According to derived from a search for surface states (r2SCAN), Y2CF2 (space group P-3m1) has a surface-to-bulk band gap ratio (semilocal DFT) of 93 %.

At the derived from a search for surface states (r2SCAN) level, Ba3SrMg2Te2O12 (space group R3m) shows a surface-to-bulk band gap ratio (semilocal DFT) of 84 %.

According to derived from a search for surface states (r2SCAN+rVV10), La3AsS3 (space group C2) has a surface-to-bulk band gap ratio (semilocal DFT) of 100 %.